HSE06 on r2SCAN geometries run on a-InGaZnO (In:Ga:Zn = 1:4:1), O atom (bonded to 1 In and 2 Ga; 3.00 Å from the defect) at interstitial H (charge +1; as a hydroxyl; nearest metals Ga at 2.5 Å, Ga at 2.5 Å, Ga at 2.7 Å, Ga at 2.7 Å and Ga at 2.8 Å) (remark: such values missed their lab check; a learned potential made the glass) finished: ¹⁷O QCC (C_Q) = 5.78 MHz